{"formula": "rhombohedral Cu₂Ni₂Co", "sg": "R3̄m", "xc": "revPBE", "formation energy per atom [eV atom⁻¹]": 0.02}